First-principles data

LDA on r²SCAN+rVV10 geometries gives an orthorhombic (Pca2_1) Hf0.5Zr0.5O2(001) ferroelectric capacitor with Mo(110) electrodes at zero bias (8 cation planes thick, ordered alloy, bcc Mo strained to fit the film, abrupt single-domain model, polarization counted from cubic fluorite, with Mg in place of all the outermost cations and 1 O removed for each outermost cation at its top interface) (remark: not checked against measurements; such voltages were far off in lab checks, mostly with the wrong sign) a built-in potential difference at zero D field (electron SBH, top minus bottom) of 0.87 V.
PBEsol on r²SCAN+rVV10 geometries predicts that an orthorhombic (Pca2_1) ZrO2(111) ferroelectric capacitor with Ru(0001) electrodes at zero bias (6 cation planes thick, hcp Ru strained to fit the film, abrupt single-domain model, polarization counted from cubic fluorite, with 1/2 O removed and 1/2 N added for each outermost cation at its top interface) (remark: not checked against measurements; such voltages were far off in lab checks, mostly with the wrong sign) has a built-in potential difference at zero D field (electron SBH, top minus bottom) of -0.18 V.